Simulation summary

formula	space group	theory	mass loss as H2 in the first decomposition step [%]
Li4RuH5	I4/m, no. 87	r²SCAN	0.75
Ca3Ni2H9	P-3m1	r²SCAN	0.41